Simulation summary

Al3InS4 [Pm] by DFT-PBEsol => E_f -0.74 eV/atom